| formula | space group | theory | result | experimental value |
|---|---|---|---|---|
| lutetium trifluoride | #148 | HSE06+D3 | formation energy -4.05 eV/atom | LuF3 (orthorhombic, Pnma): formation enthalpy -1680 kJ/mol, or -4.353 eV/atom (298 K) |
| LuY2As3 | #164 | r²SCAN | net magnetic moment 0.00 μB/atom | - |
| RbCaSb | #129 | r²SCANh | calculated least direct gap 2.61 eV; density 3.33 g/cm³; energy above competing phases -99 meV/atom | - |
| Rb2CaBr4 | #139 | r²SCAN+rVV10 | formation energy -2.12 eV/atom | - |